Calculated properties

* Mo3Ir2Ni (space group Amm2): MACE-MPA-0 (machine-learned potential) average volume per atom 14.3 Å3/atom